First-principles data

Heusler AlCu₂Zr (space group Fm-3m), (211) facet / r2SCAN / work function: 3.88 eV
hexagonal InN₂Ti₃ (space group P6₃/mmc), (10-10) facet / r2SCAN / work function: 3.56 eV
C15 GdRh₂, (211) facet / r2SCAN / work function: 3.77 eV
A15 GaMo₃, (211) facet / r2SCAN / work function: 4.23 eV
tetragonal IrSi₃Y (space group I4mm), (100) facet / r2SCAN / work function: 4.30 eV
TbTa2Os2 (space group I4/mmm), (101) surface / r2SCAN / work function: 3.36 eV
orthorhombic GaS₄Y₆ (space group Cmcm), (130) facet / PBEsol / work function: 2.97 eV
monoclinic BHf₃Te₃ (space group P2₁/m), (001) facet / r2SCAN / work function: 4.86 eV
Ta3Co (space group Pm-3n), (321) surface / r2SCAN / work function: 3.88 eV
orthorhombic B₆Ta₅ (space group Cmmm), (131) facet / r2SCAN / work function: 4.37 eV
trirutile CuO₆Ta₂, (110) facet / r2SCAN / work function: 6.18 eV
trigonal CaMgP₂Pt₂ (space group P-3m1), (11-1) facet / r2SCAN / work function: 3.88 eV
tetragonal PdSiTh (space group I4₁md), (110) facet / r2SCAN / work function: 3.68 eV
ZrTi2N4 (space group Cmcm), (130) surface / r2SCAN / work function: 4.21 eV
YScAl (space group P63/mmc), (11-20) surface / r2SCAN / work function: 3.59 eV
tetragonal Ru₂YZr (space group P4/mmm), (103) facet / PBEsol / work function: 3.54 eV